Calculated properties

Calculations on a neutral Au-on-Ag antisite in CsAgAu2Se2 [C2/m] (36-atom cell, from the pure elements) with HSE06 (remark: doubtful: it includes the strain energy of another functional's geometry) yield a defect formation energy of 0.13 eV.
Calculations on a $\mathrm{P_{Al}}^{×}$ center (site 3 of 6) in Al$_{3}$AsP$_{2}$ [Pm] (48-atom supercell, referenced to the pure elements) with PBEsol yield a defect formation energy of 2.84 eV.
With PBEsol, we obtain for a $\mathrm{Cu_{Pt}}^{×}$ center in BaCu$_{2}$Pt$_{3}$ [P6/mmm] (36-atom supercell, referenced to the pure elements) a defect formation energy of 0.62 eV.
With mBEEF, we obtain for a $\mathrm{C_{i}}^{×}$ center in CuIr$_{2}$Zr [P4/mmm] (32-atom supercell, referenced to the pure elements) (remark: doubtful: it includes the strain energy of another functional's geometry) a defect formation energy of 0.03 eV.
With r2SCAN+rVV10, we obtain for a $\mathrm{V_{Ti}}^{×}$ center in AlMn$_{2}$Ti [Fm$\bar{3}$m] (32-atom supercell, referenced to the pure elements) (remark: doubtful) a defect formation energy of 2.40 eV.
With PBEsol, we obtain for a $\mathrm{Ge_{i}}^{×}$ center in BaGaGeH [P3m1] (36-atom supercell, referenced to the pure elements) a defect formation energy of 3.30 eV.
Calculations on a $\mathrm{V_{H}}^{×}$ center in H$_{6}$Li$_{4}$Ru [R$\bar{3}$c] (44-atom supercell, referenced to the pure elements) with MACE-MPA-0 (machine-learned potential) yield a defect formation energy of 1.43 eV.
With LDA, we obtain for a neutral Mg-on-Au antisite in Mg2Au [Pnma] (24-atom cell, Au-rich) (remark: doubtful: it includes the strain energy of another functional's geometry) a defect formation energy of 2.52 eV.
Calculations on a $\mathrm{V_{W}}^{×}$ center (site 1 of 2) in HfO$_{8}$TiW$_{2}$ [Imm2] (36-atom supercell, referenced to the pure elements) with HSE06 (remark: doubtful: it includes the strain energy of another functional's geometry) yield a defect formation energy of -0.80 eV.
With PBEsol, we obtain for a $\mathrm{V_{Cd}}^{×}$ center (next to 2 Se and 2 Te) in Cd$_{2}$SeTe$_{3}$Zn$_{2}$ [Pm] (32-atom supercell, referenced to the pure elements) a defect formation energy of 2.56 eV.
With WC, we obtain for a neutral Al vacancy in La2FeAlO6 [I4/m] (40-atom cell, from the pure elements) (remark: not the ground state; doubtful: it includes the strain energy of another functional's geometry) a defect formation energy of 6.77 eV.
With HSE06, we obtain for a $\mathrm{V_{Se}}^{×}$ center (next to 1 Sn and 2 Ti) in a sheet of Pt$_{2}$Se$_{10}$Sn$_{2}$Ti (30-atom supercell, referenced to the pure elements) (remark: doubtful: it includes the strain energy of another functional's geometry) a defect formation energy of 1.93 eV.